Relaxed structures from a DFT study of Cr on Si's site at the Frank partial of interstitial type in Si (Fd-3m)

They can include metastable forms and reference structures, such as a clean host or a free molecule. Learned potentials proposed many of the starting structures, and made any amorphous part.

The defect in the dipole's cell (CrSi623, net moment 2.2 μB), relaxed in r2SCAN:
624
Lattice="20.0514 -20.3168 -0.0005 20.2121 20.3168 -0.0013 0 0 15.3992" pbc="T T T"
Si 25.359 -12.394 0.022
Si 18.643 -9.764 0.017
Si 14.131 -9.141 -0.001
Si 20.89 -9.021 0.039
Si 14.141 -6.756 0.04
Si 25.576 6.79 0.035
Si 18.802 9.018 0.039
Si 25.584 9.182 -0.001
Si 21.05 9.768 0.017
Si 14.334 12.399 0.023
Si 25.372 -10.05 0.061
Si 27.659 -9.524 0.105
Si 27.652 -7.142 0.123
Si 20.908 -6.675 0.08
Si 29.92 -6.565 0.135
Si 23.183 -5.999 0.103
Si 16.374 -5.891 0.067
Si 23.217 -3.634 0.144
Si 16.386 -3.513 0.119
Si 11.799 -2.811 0.119
Si 18.663 -2.736 0.131
Cr 28.131 2.67 0.103
Si 21.049 2.75 0.13
Si 23.331 3.522 0.12
Si 16.457 3.603 0.142
Si 23.343 5.906 0.065
Si 16.5 5.979 0.102
Si 9.778 6.559 0.133
Si 18.78 6.666 0.08
Si 12.044 7.138 0.121
Si 12.039 9.521 0.105
Si 14.324 10.054 0.061
Si 29.929 -4.171 0.184
Si 25.491 -2.948 0.174
Si 18.715 -0.364 0.194
Si 20.99 0.377 0.196
Si 14.169 2.894 0.169
Si 9.759 4.162 0.178
Si 25.482 -0.561 0.301
Si 14.176 0.474 0.281
Si 11.915 -0.295 0.425
Si 27.711 0.162 0.517
Si 8.296 -1.339 1.469
Si 31.328 1.379 1.459
Si 6.008 -1.134 1.594
Si 33.707 -1.101 1.65
Si 33.625 1.164 1.593
Si 19.737 -19.145 1.749
Si 35.821 -1.938 1.735
Si 5.951 1.128 1.656
Si 3.841 1.958 1.737
Si 37.801 1.981 1.729
Si 22.079 18.35 1.729
Si 19.931 19.16 1.746
Si 17.558 -15.994 1.831
Si 6.382 -4.765 1.838
Si 8.501 -3.634 1.837
Si 31.139 3.7 1.769
Si 33.288 4.789 1.823
Si 22.126 16.008 1.832
Si 24.117 -16.059 1.869
Si 19.753 -15.204 1.852
Si 26.443 -13.251 1.947
Si 13.083 -13.198 1.859
Si 19.752 -12.873 1.895
Si 15.266 -12.229 1.884
Si 21.987 -12.148 1.92
Si 15.274 -9.87 1.922
Si 10.809 -9.565 1.886
Si 17.501 -9.018 1.946
Si 10.856 -7.188 1.885
Si 33.322 -4.731 1.899
Si 35.618 -4.242 1.868
Si 6.363 4.74 1.899
Si 26.738 6.012 1.946
Si 28.842 7.224 1.869
Si 22.199 9.027 1.944
Si 28.886 9.601 1.887
Si 24.426 9.889 1.92
Si 17.704 12.153 1.919
Si 24.43 12.246 1.884
Si 19.939 12.882 1.895
Si 26.611 13.226 1.862
Si 13.251 13.258 1.948
Si 19.931 15.214 1.852
Si 28.74 -10.443 2.034
Si 22.006 -9.814 1.962
Si 24.282 -9.191 1.989
Si 31 -7.5 2.046
Si 24.3 -6.831 2.026
Si 17.517 -6.656 1.989
Si 12.978 -6.027 1.969
Si 19.777 -5.885 2.01
Si 12.967 -3.592 2.035
Si 24.491 2.734 2.047
Si 26.757 3.56 1.955
Si 19.924 5.891 2.007
Si 13.111 6.205 2.05
Si 22.188 6.664 1.984
Si 15.392 6.825 2.023
Si 8.697 7.494 2.044
Si 15.412 9.189 1.988
Si 17.688 9.816 1.961
Si 10.958 10.438 2.034
Si 26.582 -6.219 2.055
Si 26.612 -3.818 2.091
Si 19.809 -3.521 2.053
Si 22.095 -2.796 2.072
Si 15.228 -2.735 2.051
Si 22.12 -0.417 2.132
Si 17.573 0.422 2.126
Si 17.601 2.798 2.07
Si 10.794 3.155 2.137
Si 19.891 3.526 2.05
Si 13.074 3.799 2.085
Si 28.901 -3.21 2.17
Si 15.306 -0.34 2.178
Si 24.384 0.333 2.179
Si 10.877 0.718 2.425
Si 28.792 -0.809 2.452
Si 8.824 -0.07 3.332
Si 30.83 0.082 3.32
Si 5.029 -1.924 3.541
Si 34.628 1.944 3.535
Si 32.514 -1.578 3.573
Si 2.873 -1.157 3.644
Si 36.785 1.175 3.64
Si 7.152 1.597 3.575
Si 20.752 -18.342 3.677
Si 36.828 -1.14 3.658
Si 2.839 1.157 3.662
Si 34.498 4.238 3.738
Si 18.915 18.354 3.675
Si 20.83 -16 3.772
Si 23.047 -15.263 3.797
Si 16.459 -15.228 3.759
Si 16.431 -12.905 3.804
Si 23.078 -12.949 3.842
Si 18.643 -12.099 3.824
Si 11.955 -10.228 3.811
Si 9.707 -6.536 3.8
Si 5.178 -4.213 3.753
Si 9.726 -4.146 3.786
Si 32.243 -3.871 3.821
Si 7.446 3.882 3.821
Si 29.956 4.169 3.758
Si 29.985 6.563 3.787
Si 32.12 7.725 3.786
Si 25.585 9.174 3.844
Si 27.739 10.257 3.811
Si 21.051 12.109 3.824
Si 27.783 12.621 3.792
Si 23.262 12.92 3.804
Si 16.614 12.958 3.841
Si 23.222 15.242 3.763
Si 16.637 15.273 3.795
Si 18.855 16.011 3.772
Si 25.359 -12.395 3.873
Si 25.372 -10.052 3.912
Si 18.648 -9.759 3.867
Si 14.115 -9.162 3.85
Si 20.896 -9.011 3.89
Si 14.133 -6.771 3.891
Si 20.92 -6.661 3.931
Si 16.367 -5.898 3.917
Si 27.886 2.817 3.938
Si 23.343 5.902 3.909
Si 18.78 6.666 3.929
Si 25.581 6.776 3.867
Si 18.801 9.018 3.889
Si 21.05 9.767 3.865
Si 14.324 10.053 3.911
Si 14.334 12.398 3.873
Si 27.658 -9.527 3.957
Si 27.653 -7.146 3.976
Si 29.925 -6.581 3.996
Si 23.199 -5.975 3.953
Si 23.241 -3.599 3.994
Si 16.381 -3.518 3.969
Si 25.527 -2.894 4.023
Si 11.799 -2.811 3.97
Si 18.658 -2.74 3.982
Si 18.708 -0.367 4.046
Si 20.983 0.374 4.047
Si 21.042 2.747 3.98
Si 14.169 2.894 4.019
Si 23.324 3.518 3.96
Si 16.456 3.603 3.992
Si 9.76 4.162 4.028
Si 16.5 5.979 3.952
Si 9.778 6.559 3.984
Si 12.045 7.138 3.972
Si 12.039 9.52 3.956
Si 29.936 -4.194 4.051
Si 25.518 -0.472 4.133
Si 14.176 0.473 4.13
Si 11.914 -0.295 4.275
Si 27.784 0.287 4.28
Si 8.295 -1.338 5.319
Si 31.367 1.35 5.313
Si 6.008 -1.133 5.444
Si 33.656 1.153 5.443
Si 33.722 -1.11 5.499
Si 5.951 1.128 5.506
Si 19.734 -19.145 5.596
Si 35.831 -1.945 5.585
Si 3.84 1.957 5.587
Si 37.798 1.981 5.575
Si 22.077 18.351 5.578
Si 19.928 19.16 5.595
Si 24.119 -16.06 5.718
Si 17.557 -15.994 5.678
Si 19.753 -15.203 5.7
Si 13.079 -13.204 5.708
Si 19.754 -12.872 5.745
Si 15.262 -12.23 5.732
Si 10.808 -9.572 5.735
Si 10.855 -7.192 5.734
Si 6.381 -4.764 5.687
Si 33.326 -4.731 5.749
Si 35.622 -4.247 5.719
Si 8.5 -3.634 5.687
Si 31.179 3.654 5.662
Si 6.364 4.739 5.749
Si 33.3 4.785 5.675
Si 28.84 7.214 5.724
Si 28.886 9.595 5.733
Si 24.43 12.243 5.732
Si 19.939 12.881 5.745
Si 26.61 13.227 5.711
Si 19.931 15.213 5.701
Si 22.125 16.01 5.681
Si 26.443 -13.252 5.797
Si 21.989 -12.144 5.769
Si 15.273 -9.873 5.771
Si 22.01 -9.809 5.812
Si 24.286 -9.183 5.838
Si 17.501 -9.017 5.795
Si 17.518 -6.656 5.838
Si 12.976 -6.03 5.819
Si 26.723 6.04 5.806
Si 22.19 6.661 5.831
Si 22.199 9.025 5.793
Si 15.412 9.188 5.838
Si 17.688 9.816 5.811
Si 24.427 9.884 5.767
Si 17.704 12.153 5.769
Si 13.252 13.258 5.798
Si 28.741 -10.444 5.885
Si 31.003 -7.506 5.903
Si 24.307 -6.82 5.875
Si 26.588 -6.204 5.902
Si 19.78 -5.882 5.859
Si 26.621 -3.797 5.939
Si 12.966 -3.594 5.885
Si 19.812 -3.518 5.902
Si 22.1 -2.789 5.922
Si 15.226 -2.736 5.901
Si 24.474 2.745 5.899
Si 17.6 2.798 5.921
Si 19.889 3.526 5.901
Si 26.737 3.598 5.873
Si 13.074 3.798 5.935
Si 19.924 5.89 5.856
Si 13.112 6.205 5.9
Si 15.393 6.825 5.874
Si 8.697 7.493 5.894
Si 10.96 10.434 5.889
Si 28.901 -3.156 5.997
Si 22.126 -0.412 5.979
Si 15.304 -0.341 6.029
Si 24.394 0.348 6.031
Si 17.57 0.421 5.978
Si 10.794 3.155 5.988
Si 28.807 -0.716 6.285
Si 10.877 0.718 6.275
Si 8.824 -0.069 7.181
Si 30.855 0.087 7.187
Si 5.027 -1.922 7.39
Si 32.527 -1.58 7.423
Si 7.151 1.596 7.425
Si 34.638 1.941 7.391
Si 20.749 -18.342 7.526
Si 2.871 -1.157 7.494
Si 36.83 -1.142 7.51
Si 2.836 1.157 7.511
Si 36.794 1.173 7.493
Si 18.918 18.353 7.526
Si 20.832 -16 7.619
Si 23.049 -15.262 7.645
Si 16.464 -15.227 7.608
Si 9.706 -6.537 7.648
Si 5.176 -4.211 7.601
Si 9.725 -4.147 7.635
Si 29.966 4.168 7.62
Si 34.507 4.234 7.59
Si 29.987 6.562 7.641
Si 32.122 7.723 7.636
Si 27.783 12.618 7.64
Si 23.221 15.244 7.611
Si 16.64 15.271 7.647
Si 18.856 16.01 7.622
Si 16.431 -12.905 7.652
Si 23.08 -12.948 7.69
Si 25.36 -12.392 7.722
Si 18.644 -12.098 7.672
Si 11.955 -10.229 7.661
Si 18.649 -9.757 7.716
Si 14.116 -9.163 7.699
Si 20.898 -9.009 7.739
Si 14.134 -6.771 7.74
Si 32.246 -3.869 7.671
Si 7.445 3.881 7.671
Si 25.571 6.782 7.733
Si 18.801 9.017 7.739
Si 25.582 9.177 7.696
Si 21.05 9.766 7.715
Si 27.74 10.252 7.658
Si 21.05 12.108 7.673
Si 14.335 12.399 7.724
Si 23.261 12.922 7.65
Si 16.615 12.956 7.692
Si 25.374 -10.048 7.76
Si 27.66 -9.52 7.805
Si 27.655 -7.137 7.824
Si 20.923 -6.658 7.78
Si 29.92 -6.557 7.838
Si 23.202 -5.97 7.803
Si 16.368 -5.898 7.766
Si 23.244 -3.594 7.844
Si 16.382 -3.518 7.818
Si 11.798 -2.812 7.819
Si 18.661 -2.738 7.831
Si 21.044 2.749 7.832
Si 27.896 2.828 7.822
Si 23.325 3.527 7.822
Si 16.457 3.603 7.843
Si 23.336 5.908 7.765
Si 16.501 5.978 7.801
Si 9.778 6.558 7.834
Si 18.781 6.666 7.779
Si 12.045 7.136 7.822
Si 12.041 9.517 7.808
Si 14.324 10.054 7.761
Si 29.933 -4.157 7.888
Si 25.531 -2.886 7.874
Si 18.712 -0.366 7.895
Si 20.989 0.376 7.897
Si 14.169 2.894 7.87
Si 9.759 4.161 7.878
Si 25.519 -0.463 7.987
Si 14.175 0.473 7.981
Si 11.914 -0.295 8.125
Si 27.779 0.306 8.139
Si 8.294 -1.337 9.168
Si 31.376 1.36 9.176
Si 6.007 -1.134 9.293
Si 33.663 1.155 9.299
Si 19.736 -19.146 9.449
Si 35.832 -1.945 9.437
Si 33.722 -1.109 9.355
Si 5.949 1.128 9.356
Si 3.838 1.957 9.436
Si 37.8 1.98 9.43
Si 22.078 18.349 9.429
Si 19.929 19.159 9.447
Si 17.567 -15.994 9.524
Si 19.76 -15.202 9.547
Si 6.38 -4.761 9.534
Si 8.499 -3.632 9.535
Si 31.189 3.663 9.525
Si 33.31 4.79 9.526
Si 22.126 16.008 9.531
Si 24.117 -16.06 9.568
Si 26.443 -13.252 9.645
Si 13.084 -13.2 9.558
Si 19.756 -12.871 9.592
Si 15.266 -12.227 9.58
Si 21.99 -12.143 9.617
Si 15.275 -9.87 9.62
Si 10.809 -9.569 9.584
Si 17.503 -9.016 9.644
Si 10.856 -7.19 9.582
Si 33.325 -4.729 9.6
Si 35.621 -4.247 9.568
Si 6.362 4.739 9.599
Si 28.843 7.218 9.578
Si 22.198 9.027 9.644
Si 28.887 9.598 9.582
Si 24.422 9.894 9.614
Si 17.705 12.152 9.62
Si 24.427 12.25 9.579
Si 19.94 12.881 9.595
Si 26.608 13.231 9.556
Si 13.251 13.26 9.648
Si 19.932 15.213 9.551
Si 28.741 -10.442 9.733
Si 22.011 -9.808 9.66
Si 24.287 -9.181 9.687
Si 31 -7.498 9.744
Si 24.308 -6.818 9.724
Si 17.52 -6.654 9.687
Si 12.977 -6.029 9.667
Si 19.782 -5.88 9.708
Si 12.967 -3.593 9.733
Si 15.228 -2.735 9.75
Si 26.742 3.609 9.749
Si 19.924 5.891 9.708
Si 26.724 6.049 9.668
Si 22.188 6.663 9.689
Si 15.393 6.825 9.723
Si 8.697 7.494 9.743
Si 15.412 9.188 9.688
Si 17.688 9.816 9.661
Si 10.958 10.439 9.733
Si 26.589 -6.2 9.751
Si 26.624 -3.792 9.79
Si 19.814 -3.517 9.751
Si 28.902 -3.144 9.848
Si 22.102 -2.787 9.772
Si 22.128 -0.409 9.83
Si 17.574 0.422 9.828
Si 24.48 2.749 9.76
Si 17.603 2.798 9.771
Si 10.794 3.155 9.837
Si 19.894 3.527 9.755
Si 13.074 3.798 9.785
Si 13.112 6.204 9.75
Si 15.306 -0.34 9.878
Si 24.395 0.351 9.888
Si 28.804 -0.702 10.149
Si 10.877 0.718 10.124
Si 8.823 -0.07 11.031
Si 30.851 0.104 11.049
Si 5.029 -1.924 11.241
Si 34.636 1.944 11.249
Si 32.517 -1.574 11.276
Si 2.873 -1.158 11.344
Si 36.791 1.173 11.346
Si 7.151 1.596 11.274
Si 20.75 -18.342 11.378
Si 36.829 -1.142 11.362
Si 2.837 1.156 11.362
Si 34.527 4.24 11.433
Si 18.917 18.353 11.378
Si 20.829 -16 11.471
Si 23.047 -15.262 11.496
Si 16.48 -15.224 11.453
Si 16.437 -12.902 11.499
Si 23.078 -12.949 11.54
Si 18.648 -12.096 11.521
Si 11.958 -10.223 11.51
Si 14.118 -9.159 11.547
Si 9.707 -6.532 11.495
Si 5.178 -4.214 11.452
Si 9.726 -4.143 11.483
Si 32.242 -3.866 11.521
Si 7.444 3.882 11.52
Si 29.977 4.179 11.477
Si 29.993 6.572 11.495
Si 32.127 7.73 11.484
Si 25.579 9.194 11.541
Si 27.737 10.268 11.501
Si 21.051 12.109 11.524
Si 27.782 12.629 11.485
Si 23.262 12.92 11.503
Si 16.614 12.957 11.542
Si 23.222 15.242 11.462
Si 16.638 15.272 11.497
Si 18.856 16.01 11.472
Si 25.359 -12.394 11.571
Si 25.373 -10.05 11.609
Si 18.651 -9.756 11.565
Si 20.899 -9.009 11.588
Si 14.135 -6.768 11.589
Si 20.923 -6.658 11.629
Si 16.369 -5.896 11.615
Si 23.342 5.908 11.619
Si 18.78 6.667 11.63
Si 25.569 6.806 11.584
Si 18.802 9.018 11.589
Si 21.05 9.768 11.566
Si 14.324 10.054 11.61
Si 14.334 12.399 11.573
Si 27.659 -9.523 11.654
Si 27.653 -7.141 11.671
Si 29.92 -6.563 11.682
Si 23.201 -5.971 11.652
Si 29.931 -4.168 11.733
Si 23.245 -3.595 11.694
Si 16.383 -3.516 11.667
Si 25.531 -2.887 11.726
Si 11.799 -2.81 11.668
Si 18.661 -2.737 11.68
Si 18.716 -0.364 11.745
Si 21.054 2.75 11.685
Si 27.899 2.849 11.709
Si 14.169 2.894 11.719
Si 23.341 3.524 11.691
Si 16.457 3.603 11.692
Si 9.759 4.162 11.727
Si 16.5 5.979 11.651
Si 9.778 6.559 11.683
Si 12.044 7.139 11.671
Si 12.039 9.521 11.655
Si 25.518 -0.463 11.843
Si 20.993 0.377 11.75
Si 14.176 0.474 11.83
Si 11.915 -0.294 11.974
Si 27.772 0.31 12.011
Si 8.295 -1.338 13.018
Si 31.357 1.384 13.043
Si 6.008 -1.134 13.144
Si 33.713 -1.104 13.206
Si 5.951 1.128 13.206
Si 33.646 1.16 13.154
Si 19.735 -19.145 13.299
Si 35.824 -1.942 13.288
Si 3.84 1.957 13.286
Si 37.799 1.981 13.281
Si 22.079 18.35 13.279
Si 19.93 19.159 13.297
Si 24.117 -16.059 13.418
Si 17.558 -15.993 13.38
Si 19.754 -15.204 13.401
Si 13.095 -13.189 13.403
Si 19.753 -12.873 13.444
Si 15.274 -12.222 13.427
Si 10.812 -9.557 13.431
Si 10.857 -7.182 13.431
Si 6.382 -4.765 13.387
Si 33.323 -4.729 13.449
Si 35.619 -4.245 13.418
Si 8.501 -3.634 13.386
Si 31.217 3.707 13.379
Si 6.363 4.74 13.448
Si 33.336 4.801 13.361
Si 28.844 7.253 13.421
Si 28.886 9.622 13.423
Si 24.43 12.247 13.433
Si 19.939 12.882 13.445
Si 26.612 13.227 13.41
Si 19.932 15.213 13.402
Si 22.126 16.008 13.382
Si 26.442 -13.251 13.495
Si 21.988 -12.146 13.468
Si 15.278 -9.865 13.469
Si 22.007 -9.812 13.51
Si 24.284 -9.188 13.536
Si 17.505 -9.014 13.492
Si 17.52 -6.652 13.536
Si 12.979 -6.024 13.517
Si 26.731 6.073 13.504
Si 22.188 6.665 13.538
Si 22.199 9.028 13.494
Si 15.412 9.189 13.537
Si 17.688 9.817 13.511
Si 24.426 9.89 13.47
Si 17.704 12.153 13.469
Si 13.25 13.259 13.497
Si 28.74 -10.442 13.582
Si 30.999 -7.497 13.593
Si 24.302 -6.827 13.573
Si 26.584 -6.211 13.599
Si 19.781 -5.881 13.557
Si 26.619 -3.809 13.638
Si 12.968 -3.59 13.583
Si 19.814 -3.516 13.6
Si 22.101 -2.789 13.622
Si 15.229 -2.734 13.6
Si 17.602 2.798 13.619
Si 24.53 2.758 13.622
Si 19.892 3.527 13.602
Si 13.074 3.799 13.634
Si 19.924 5.891 13.558
Si 13.111 6.205 13.599
Si 15.392 6.825 13.573
Si 8.697 7.494 13.592
Si 10.958 10.44 13.583
Si 28.901 -3.163 13.687
Si 22.139 -0.408 13.682
Si 15.306 -0.339 13.727
Si 17.573 0.422 13.676
Si 10.794 3.155 13.687
Si 26.798 3.665 13.661
Si 24.409 0.349 13.753
Si 28.761 -0.742 14.024
Si 10.877 0.718 13.974
Si 8.824 -0.07 14.881
Si 30.815 0.085 14.886
Si 5.03 -1.924 15.091
Si 32.506 -1.576 15.123
Si 7.152 1.596 15.124
Si 34.631 1.946 15.098
Si 20.752 -18.342 15.227
Si 2.874 -1.157 15.194
Si 36.828 -1.14 15.21
Si 2.839 1.157 15.212
Si 36.787 1.175 15.196
Si 18.916 18.354 15.227
Si 20.829 -15.999 15.322
Si 23.047 -15.262 15.346
Si 16.464 -15.228 15.312
Si 9.707 -6.536 15.348
Si 5.178 -4.214 15.302
Si 9.727 -4.146 15.335
Si 34.505 4.24 15.295
Si 29.964 4.361 15.257
Si 30.045 6.68 15.33
Si 32.164 7.786 15.331
Si 27.784 12.621 15.341
Si 23.222 15.242 15.313
Si 16.637 15.274 15.347
Si 18.855 16.011 15.322
Si 16.429 -12.906 15.353
Si 23.078 -12.948 15.39
Si 18.641 -12.103 15.373
Si 11.975 -10.186 15.359
Si 32.242 -3.87 15.371
Si 7.444 3.882 15.37
Si 27.742 10.257 15.359
Si 21.051 12.109 15.374
Si 23.263 12.921 15.354
Si 16.614 12.958 15.391
